Simulation summary

[SCAN+rVV10] BaGaAl (P4/nmm), (100) face, 6.7 Å thick film (remark: doubtful): electron work function = 3.0 eV
[LDA] UHg2 (P6/mmm): density of states N(E) averaged over approximately E_F ± 0.2 eV = 1.757 states/eV per atom, mean Fermi velocity ⟨v_F⟩ = 1.766 10⁵ m/s, spin polarisation in the vicinity of the Fermi level = 62.57 %, maximum site-projected spin moment = 2.506 μ_B
[LDA] ordered Hf0.5Zr0.25Ti0.25Ir2Zn (Imm2): density of states N(E) averaged over approximately E_F ± 0.4 eV = 0.374 states/eV per atom
[rVV10] W2S3Te (Cm), sheet, 1 layer (remark: doubtful): E_vac − E_CBM = 4.4 eV
[r²SCAN+rVV10] Sc2In3GaN6 (C2/m), neutral Ga-on-Sc antisite, 36-atom cell, from the pure elements: defect formation energy = 4.0 eV
[HSE03] ordered Hf0.5Zr0.5In0.5Al0.5 (P4mm), Cd dopant on an In site (CdIn), 1-in-8 replacement: density of states N(E) averaged over approximately E_F ± 0.4 eV = 0.576 states/eV per atom
[HISS] ZrGa2Al (I-4m2), (100) surface, 3.9 Å film (remark: doubtful: it includes the strain energy of another functional's geometry): surface energy per unit area = 1.7 J/m^2
[PBEsol] Al6As5Sb (C222), neutral antisite Sb on the Al sublattice (SbAl) (next to 4 As), 24-atom cell, chemical potentials of the pure elements: defect formation energy = 2.4 eV